Simulation summary

Task: estimate the mBJ result for CH$_4$N$_2$Se (Pnma).
Answer: m$_e$* 1.92 m0

Task: estimate the DFT (PBEsol) result for Cu$_3$TaS$_3$Te (R3m) (+1% uniaxial deformation along [1$\bar{1}$00]) (remark: doubtful).
Answer: m$_e$* 1.16 m0

Q: What does DFT (PBEsol) give for lead metastannate (PbSnO$_3$) (R$\bar{3}$) (at 10 GPa)?
A: The m$_e$* is 0.47 m0.

Q: What does r2SCAN meta-GGA give for Cs$_2$NaBi (P6$_3$/mmc)?
A: The m$_e$* is 0.14 m0.

Task: estimate the DFT (PBEsol) result for SrSn$_3$Ti$_4$O$_{12}$ (Amm2) (-1.5% uniaxial deformation along [010]) (remark: doubtful).
Answer: m$_e$* 1.16 m0

Task: estimate the HSE06 hybrid DFT result for lithium orthovanadate (Li$_3$VO$_4$) (I$\bar{4}$2m) (remark: doubtful).
Answer: m$_e$* 4.14 m0

Task: estimate the PBEsol+D3 result for SOI2 (P21/m) (on the lattice of SOBr2).
Answer: m$_e$* 1.29 m0

Task: estimate the DFT (PBEsol) result for Sr$_4$PSbICl (P1).
Answer: m$_e$* 0.51 m0

Q: What does HSE06+D3(BJ) give for C$_7$H$_4$NiO$_2$S$_7$ (C2/c)?
A: The m$_e$* is 4.91 m0.

Q: What does rev-vdW-DF2 give for MgTiO3 (P4mm) (remark: doubtful)?
A: The m$_e$* is 1.01 m0.

Task: estimate the HSE06 hybrid DFT result for Al$_3$N$_2$P (Cmc2$_1$) (with the lattice vectors of Ga$_3$N$_2$P) (remark: doubtful).
Answer: m$_e$* 0.39 m0

Task: estimate the DFT (PBEsol) result for MgAl$_2$GeO$_6$ (R3) (with the lattice vectors of MgAl$_2$SnO$_6$).
Answer: m$_e$* 0.35 m0

Task: estimate the rVV10 result for C18H10Cl2Bi2 (P21/c).
Answer: m$_e$* 1.64 m0

Q: What does DFT-LDA give for Mg$_2$Cd$_2$ZnS$_5$ (Cm)?
A: The m$_e$* is 0.19 m0.

Task: estimate the r²SCAN+D3(BJ) result for XeC$_2$O$_4$F$_2$ (C2/m).
Answer: m$_e$* 1.92 m0

Q: What does DFT (PBEsol) give for gallium(III) telluride (Ga$_2$Te$_3$) (P6$_1$)?
A: The m$_e$* is 0.21 m0.
Experimentally, Ga2Te3 (α, cubic, F-43m) has an electron mass of 0.39 m_e.

Task: estimate the r²SCAN+rVV10 result for urea (CH$_4$N$_2$O) (at 2 GPa).
Answer: m$_e$* 0.74 m0

Task: estimate the DFT (PBEsol) result for RbNaZnSe2 (C2/c) (on the lattice of RbNaZnS2).
Answer: m$_e$* 0.21 m0

Task: estimate the r2SCAN meta-GGA result for chalcopyrite silver gallium sulfide (I$\bar{4}$2d) (biaxial ε$_∥$ = +0.8%, (110) plane).
Answer: m$_e$* 0.18 m0

Task: estimate the DFT (PBEsol) result for PbCd$_2$ZnSe$_4$ (P1) (remark: doubtful).
Answer: m$_e$* 0.23 m0

Q: What does r2SCAN meta-GGA give for SrCa$_2$N$_2$ (P$\bar{3}$m1)?
A: The m$_e$* is 0.28 m0.

Task: estimate the rSCAN result for RbMgP (P4/nmm).
Answer: m$_e$* 0.21 m0

Task: estimate the r2SCAN meta-GGA result for MgHgCdTe$_3$ (P3m1).
Answer: m$_e$* 0.07 m0

Q: What does r2SCAN meta-GGA give for monoclinic zinc tungstate (biaxial ε$_∥$ = +2%, (010) plane)?
A: The m$_e$* is 1.81 m0.

Task: estimate the DFT-LDA result for rhombohedral double perovskite Ba$_2$BiTaO$_6$ (remark: doubtful: the cell's symmetry or starting geometry may have kept it from a lower structure).
Answer: m$_e$* 0.47 m0

Q: What does DFT (PBEsol) give for ThSF2 (Pmmn) (remark: doubtful)?
A: The m$_e$* is 1.72 m0.

Q: What does DFT-LDA give for PbAu$_2$GeO$_4$ (I222)?
A: The m$_e$* is 1.35 m0.

Q: What does HLE17 give for calomel (mercurous chloride)?
A: The m$_e$* is 0.84 m0.

Task: estimate the DFT (PBEsol) result for Zn$_4$TaNbO$_9$ (P3c1).
Answer: m$_e$* 0.57 m0

Task: estimate the DFT-LDA result for C$_5$H$_{13}$O$_3$P (P2$_1$/c).
Answer: m$_e$* 0.67 m0

Task: estimate the DFT (PBEsol) result for Ba3SrPb2O6 (P-3m1).
Answer: m$_e$* 0.53 m0

Q: What does r2SCAN meta-GGA give for Mg$_2$SnSiN$_4$ (Ama2)?
A: The m$_e$* is 0.23 m0.